Computed values

1. chalcopyrite AGSe: AMSET without the carriers' screening of phonons (r2SCAN's bands fitted to HSE06's, with spin-orbit coupling) Seebeck coefficient with 10¹⁹ electrons per cm³ at 900 K by AMSET -189 μV/K, rate at which polar phonons scatter electrons in the pure crystal at 900 K 83.4 per ps
2. lithium vanadium fluoride Li$_{2}$VF$_{6}$ [P4$_{2}$/mnm, #136]: r2SCAN+U density 3.19 g/cm³, energy above competing phases -37 meV/atom